{"compound": "monoclinic HfO2", "space_group": "P21/c", "system": "N on O's site next to interstitial Li, charge +1, spin 1/2, on the O site with 3 Hf at a mean 2.08 Å, about C1 symmetry, nucleus: N with 1 Li at 2.11 Å and 3 Hf at 2.14 to 2.22 Å, part of the defect and with the most spin", "method": "HSE", "remark": "this charge is never the stable one", "principal component of A(¹⁴N) with the smallest absolute value [MHz]": -17.7, "¹⁴N HFC principal value A_ii (second largest in magnitude) [MHz]": -18.2, "¹⁴N hyperfine A-tensor eigenvalue with the largest absolute value [MHz]": 92.3, "core polarisation term of the ¹⁴N isotropic HFCC [MHz]": -36.6}